{"formula": "tetragonal Li2Sn5", "sg": "No. 127", "xc": "r2SCAN+rVV10", "volumetric mass density [g/cm^3]": 6.23, "ΔE vs. competing phases [meV atom⁻¹]": 13, "crystal binding energy relative to isolated atoms [eV atom⁻¹]": 3.12, "electronic density of states at the Fermi level N(E_F) [per eV per atom]": 0.37}